Calculations on an ordered monolayer of the thiol C10H5F17S (R-SH → RS* + ½ H2, R = 1H,1H,2H,2H-perfluorodecyl) on bare Ti(0001) with rev-vdW-DF2 (remark: this kind of calculation missed its lab check; r2SCAN+rVV10's magnetism here may be an artefact; at one density or more, without spin, though the layer may be magnetic) yield a packing density with the lowest energy per molecule (out of 2.25, 2.69 and 3.37) of 2.25 molecules/nm².